[r2SCAN+rVV10] Tl2BiSbTe4 (P2/m), (101) surface: surface formation energy = 0.37 J/m2
[r2SCAN+rVV10] CuZnTe2 (I-42d), (116) surface: surface formation energy = 0.54 J/m2
[r2SCAN] Ag2O3 (Fdd2), (130) surface: surface formation energy = 1.07 J/m2
[r2SCAN] Tb2Rh3Ga5 (Ibam), (010) surface: surface formation energy = 1.45 J/m2
[r2SCAN+U] CsBa2Cr2F11 (I4/mmm), (101) surface (remark: may be polar): surface formation energy = 0.55 J/m2
[r2SCAN] Li6PdZn2 (R-3m), (01-11) surface: surface formation energy = 0.69 J/m2
[r2SCAN] Mn2Ge (P63/mmc), (0001) surface: surface formation energy = 1.25 J/m2
[r2SCAN] NdTh (R-3m), (10-14) surface: surface formation energy = 0.99 J/m2
[r2SCAN] Ti5TaOs4 (R-3m), (11-26) surface: surface formation energy = 2.92 J/m2
[r2SCAN] Y2Cl3 (C2/m), (10-1) surface: surface formation energy = 0.15 J/m2
[r2SCAN] MnSc2O4 (Fd-3m), (311) surface: surface formation energy = 1.50 J/m2
[r2SCAN+rVV10] Rb3BS3 (P21/c), (10-1) surface: surface formation energy = 0.28 J/m2
[r2SCAN+rVV10] CsMgCl3 (P63/mmc), (11-20) surface: surface formation energy = 0.28 J/m2
[r2SCAN+U] olivine-type LiNiPO4, (101) surface: surface formation energy = 0.88 J/m2
[r2SCAN+rVV10] Cd4TeS3 (Pmn21), (230) surface (remark: perhaps lowered by a distortion): surface formation energy = 0.46 J/m2
[r2SCAN] Pt12Si5 (P4/n), (110) surface: surface formation energy = 1.58 J/m2
[r2SCAN] V4Mo3Al (P4/mmm), (001) surface: surface formation energy = 2.61 J/m2
[r2SCAN] Fe4Ti2O9 (P1), (11-1) surface (remark: may be polar): surface formation energy = 1.05 J/m2
[r2SCAN] Th3B2C3 (P2/m), (11-1) surface: surface formation energy = 1.30 J/m2
[r2SCAN] Ba3IrO6 (C2/m), (001) surface: surface formation energy = 0.83 J/m2
[r2SCAN] Fe8Co2Cu (C2/m), (51-1) surface: surface formation energy = 2.44 J/m2
[r2SCAN] NaTl2ScF6 (Fm-3m), (100) surface: surface formation energy = 0.35 J/m2
[r2SCAN] LaPt2Si (Cmcm), (131) surface: surface formation energy = 1.10 J/m2
[r2SCAN] LiCr3O(PO4)3 (P21/m), (001) surface: surface formation energy = 0.86 J/m2
[r2SCAN] NdCoZn4 (P-6m2), (11-21) surface: surface formation energy = 1.25 J/m2
[r2SCAN] Sr3IrN3 (P63/m), (12-30) surface: surface formation energy = 0.70 J/m2
[r2SCAN+rVV10] P4O7Se (P-1), (11-1) surface: surface formation energy = 0.17 J/m2
[r2SCAN+rVV10] Nd2MgZnAs2O2 (P-4m2), (102) surface: surface formation energy = 0.93 J/m2
[r2SCAN] TaNiPt2 (Pmmn), (012) surface, no spin: surface formation energy = 2.46 J/m2
[r2SCAN+rVV10] CdInSbTe (R3m), (10-14) surface: surface formation energy = 0.57 J/m2
[r2SCAN] Th3AsN3 (R3m), (01-12) surface (remark: may be polar): surface formation energy = 1.23 J/m2
[r2SCAN] La2IrGe3 (P6/mmm), (11-21) surface: surface formation energy = 1.11 J/m2